Calculated properties

A Ga atom (bonded to 4 O at 1.81 to 1.88 Å) (the lower in coupling of 2 such) in amorphous Ga-Zn-O with Ga:Zn = 1:2 (melt-quench model no. 1, without defects) was studied in LAK on r2SCAN geometries (remark: such values missed their lab check; a learned potential made the glass), where its quadrupole coupling C_Q of ⁷¹Ga equals 11.2 MHz.
A Ga atom (bonded to 5 O; 3.72 Å from the defect) at interstitial H (charge +1; as a hydroxyl; nearest metals Zn at 2.4 Å, Zn at 2.4 Å, In at 2.5 Å, Ga at 2.6 Å and Ga at 2.9 Å) in amorphous InGaZnO4 generated with a cooling rate of 3 K/ps was studied in HSE06 on r2SCAN geometries (remark: such values missed their lab check; a learned potential made the glass; includes a lasting rearrangement of the glass), where its quadrupole coupling C_Q of ⁷¹Ga equals -7.6 MHz.
Within HSE06 on r2SCAN geometries, a Ga atom (bonded to 4 O; to 5 O without the defect; 3.24 Å from the defect) at interstitial H (charge -1; as H on metal; nearest metals Ga at 1.6 Å, Ga at 2.1 Å, Ga at 2.9 Å, Zn at 3.1 Å and Zn at 3.2 Å) in amorphous Ga-Zn oxide (Ga:Zn = 2:1) (remark: such values missed their lab check; a learned potential made the glass; usually not the lowest form at this charge; includes a lasting rearrangement of the glass) is found to have a quadrupole coupling C_Q of ⁷¹Ga of -25.8 MHz.
Within r2SCAN with semicore states, a Ga atom (bonded to 4 O at 1.84 to 1.91 Å) in In-Ga-Zn oxide (amorphous, 1:1:2 metal atomic ratio) (melt-quench model no. 6, without defects) (remark: such values missed their lab check; a learned potential made the glass) is found to have a quadrupole coupling C_Q of ⁷¹Ga of 7.1 MHz.
Within HSE06 on r2SCAN geometries, a Ga atom (bonded to 4 O at 1.85 to 1.87 Å) in amorphous Ga2O3 (defect-free, quenched sample 4) (remark: such values missed their lab check; a learned potential made the glass) is found to have a quadrupole coupling C_Q of ⁷¹Ga of -19.5 MHz.
Within LAK on r2SCAN geometries, a Ga atom (bonded to 4 O; 4.00 Å from the defect) at an O vacancy holding two H (charge +2; as one H on metal and a hydroxyl; the missing O was bonded to 1 Ga and 3 Zn; nearest metals Zn at 1.8 Å, Zn at 1.9 Å, Zn at 2.1 Å, Ga at 2.4 Å and In at 3.4 Å) in amorphous In-Ga-Zn oxide (In:Ga:Zn = 1:2:1) (remark: such values missed their lab check; a learned potential made the glass) is found to have a quadrupole coupling C_Q of ⁷¹Ga of 10.7 MHz.
A Ga atom (bonded to 5 O; 2.43 Å from the defect) at an O vacancy holding two H (charge +2; as one H on metal and a hydroxyl; the missing O was bonded to 2 In and 1 Ga; nearest metals In at 2.1 Å, In at 2.4 Å, Ga at 2.4 Å, Ga at 3.2 Å and Zn at 3.5 Å) in In-Ga-Zn oxide (amorphous, 3:1:2 metal atomic ratio) was studied in DFT-r2SCAN (remark: such values missed their lab check; a learned potential made the glass), where its quadrupole coupling C_Q of ⁷¹Ga equals 19.2 MHz and its field-gradient asymmetry η equals 0.84.
Within HSE06 on r2SCAN geometries, a Ga atom (bonded to 5 O; 3.68 Å from the defect) at an O vacancy holding one H (charge -1; as H on metal; the missing O was bonded to 1 Ga and 3 Zn; nearest metals Ga at 1.6 Å, Zn at 1.6 Å, Ga at 2.0 Å, Ga at 3.2 Å and Ga at 3.3 Å) in In-Ga-Zn oxide (amorphous, 1:3:2 metal atomic ratio) (remark: such values missed their lab check; a learned potential made the glass; it may ionize in a larger cell; metals trap two of the electrons, and in HSE06 such forms are almost never as stable as charge +1) is found to have a quadrupole coupling C_Q of ⁷¹Ga of 36.9 MHz.